DFT results

Compound	Case	Method	Remark	Hirshfeld magnetic moment of In [μ_B]	Total magnetization [μ_B]
one In atom adsorbed on 6% biaxially tensile-strained free-standing pristine monolayer 1H-WSe$_2$	at its adsorption site	r2SCAN+rVV10	the spin state depends on the k-mesh	0.00	1